Computed values

compound, symmetry, case, theory, margin from the conduction edge up to the lowest empty d level by G0W0 from r2SCAN [eV]
LiSrLa3MnO8, Amm2, -, spin-polarised G0W0 from r2SCAN, 0.00
orthorhombic FeOF (iron oxyfluoride), Pmn21, start: r²SCAN, spin-polarised G0W0 from r2SCAN, 0.00
alpha-iron(II) sulfate, Cmcm, start: r²SCAN, spin-polarised G0W0 from r2SCAN, 0.00
SrCaFe2O4, I4/mmm, start: r²SCAN, spin-polarised G0W0 from r2SCAN, 1.07
Cd2Mn3O8, C2/m, -, spin-polarised G0W0 from r2SCAN, 0.00
CdNi2O3, P-3m1, start: r²SCAN, spin-polarised G0W0 from r2SCAN, 2.04
BaMn(CO3)2, R-3, start: r²SCAN, spin-polarised G0W0 from r2SCAN, 0.00
rhombohedral AgCoF3, R-3c, start: r²SCAN, spin-polarised G0W0 from r2SCAN, 2.31
tetragonal spinel MnV2O4, I41/a, start: r²SCAN, spin-polarised G0W0 from r2SCAN, 0.00
cubic perovskite AgNiF3, Pm-3m, start: r²SCAN, spin-polarised G0W0 from r2SCAN, 2.70
inverse spinel nickel manganite, Imma, start: r²SCAN, spin-polarised G0W0 from r2SCAN, 0.00
tetragonal FeTaO4 (iron(III) tantalate), I41md, start: r²SCAN, spin-polarised G0W0 from r2SCAN, 0.00
rhombohedral CrVO3, R32, start: r²SCAN, spin-polarised G0W0 from r2SCAN, 0.00
rhombohedral Ca2MnWO6, R3, -, spin-polarised G0W0 from r2SCAN, 0.00